DFT results

HSE06 gives ordered Ba₀.₂₅Sr₀.₇₅Sn₀.₂₅Ge₀.₇₅ in Pmm2 a compression modulus of 37 GPa.